Calculated properties

When an Ag substitutional on Au in AuNiPd₂ (P4/mmm) (x_Ag = 25%) is calculated with DFT-r2SCAN, the lattice parameter a is 2.824 Å, the length of lattice vector c is 7.309 Å, the average bond length at the dopant site (12 nearest neighbors) is 2.850 Å and the atomic volume change ΔΩ/Ω0 is -0.114 %.
When the (100) Hg₅SeTe₄ surface (I4̄) (thickness t = 20.3 Å) is calculated with DFT-PBEsol, the γ_surf is 0.28 J/m^2.
We ran DFT-r2SCAN on a neutral Ca interstitial in AgMgCa₄ (P4/mmm) (24-atom simulation cell) and found that its largest displacement of a host atom is 1.070 Å.
When ScYO₄ (Cm) is calculated with DFT-PBEsol, the median optical transition energy is 8.108 eV.
We ran r2SCAN+D3(BJ)-ATM on the (100) surface of Sc2Se (Pnma) (7.2 Å film) and found that its WF is 3.47 eV.
We ran r2SCAN-L on Cu₃SbS₄ (Pmn2₁) and found that its density of states within about 0.4 eV of the Fermi energy is 0.260 states/eV per atom.
When Ti2Co3Ir2Pt (C2/m) is calculated with DFT-PBEsol, the density of states within about 0.4 eV of the Fermi energy is 1.035 states/eV per atom, the arithmetic mean of the Voigt and Reuss shear moduli is 158.1 GPa, the Young's modulus (Voigt–Reuss–Hill average) is 397.4 GPa, the highest Γ-point phonon frequency of the simulation cell is 296.1 cm^-1, the excess enthalpy over a mechanical mixture of R3̄m Ti₂Co₃Ir₃ and R3̄m Ti₂Co₃Pt₃ is -2.588 meV per atom and the polycrystalline Poisson's ratio ν (Hill average) is 0.257.
When the (100) In₂CuAu₆ surface (P4₂/mnm) (thickness t = 8.8 Å) is calculated with DFT-r2SCAN, the density of states within about 0.2 eV of the Fermi energy is 0.362 states/eV per atom.
We ran PET-OMat-S (machine-learned potential) on Ag₆Sr₂Ba (P6/mmm) and found that its softest optical mode frequency at q = 0 (negative if unstable) is 50.22 cm^-1.
When an As substitutional on Sn (next to 2 Ge, 1 Si and 1 Sn) in Sn₃Ge₃Si₂ (Pm) (sublattice concentration 1/12) is calculated with DFT (LDA) (remark: doubtful: it includes the strain energy of another functional's geometry), the energy of substitution is 0.18 eV.
We ran DFT-HSE06 on the (010) Cd₃SSeTe surface (Cc) (thickness t = 3.8 Å) and found that its calculated Eg is 2.69 eV.
When Mn₂SbVO₆ (P2₁/c) is calculated with DFT-HSE06 (remark: not the ground state), the lattice parameter a is 5.228 Å, the b is 5.373 Å, the length of lattice vector c is 9.238 Å, the density is 5.842 g/cc, the mean nearest-neighbor separation is 2.010 Å and the lattice parameter β (conventional cell) is 124.0 degrees.